Substitutional C on the Al site neighboring a missing O atom in α-Al2O3 (charge 0, spin 1/2, about C1 symmetry, nucleus: Al with 6 O at 1.81 to 2.03 Å, 2.4 Å from the atom with the most spin) was studied in PBEsol on HSE06 geometries (remark: this charge is never the stable one), where its ²⁷Al quadrupolar coupling constant equals -3.41 MHz and its Voronoi spin population of the atom equals 0.005 electrons. Substitutional Si on the N site in AlN (charge 0, spin 1/2, about C1 symmetry, nucleus: Al with 4 N at 1.87 to 1.90 Å, 4.84 Å from the atom with the most spin, mean of 2 alike) was studied in PBEsol on HSE06 geometries (remark: the sign means little, as η is near 1), where its ²⁷Al quadrupolar coupling constant equals 2.05 MHz.